[r²SCAN] C impurity at the fcc Cu Σ9 (114)[1-10] symmetric tilt GB, interstitial, 3.69 solute atoms/nm² (remark: a lower structure may exist; the solute changed the boundary's structure): minimum C-Cu distance = 2.03 angstrom, minimum C-C distance = 2.53 angstrom, QTAIM (Bader) atomic charge of the C solute = -0.94 e, increase in normal expansion over the pure, solute-free grain boundary = 0.35 angstrom